Q: What does r2SCAN+SOC give for the (010) surface plane of HfAu5 (Cmmm, orthorhombic) (thickness t = 12.0 Å)?
A: The work function Φ is 5.02 eV.

Task: estimate the DFT (LDA) result for a P_{Se} center (next to 2 Mo and 1 Zr) in a sheet of ZrMoSe4 (1 out of 24) (remark: doubtful: a missing or small moment may come from starting with too little spin, or none).
Answer: calculated energy gap between occupied and unoccupied states 0.000 eV

Q: What does HSEsol give for RbCl2 (P-1, triclinic)?
A: The calculated bandgap energy is 3.72 eV.

Task: estimate the DFT-HSE06 result for the (11-20) surface plane of Zr2Mo2C3 (R3m, rhombohedral) (thickness t = 4.7 Å).
Answer: work function Φ 3.32 eV